Crystal; Space group; Theory; Computed electronic band gap [eV]
F8In3Pa; Pm-3m; HSE06 hybrid DFT; 2.92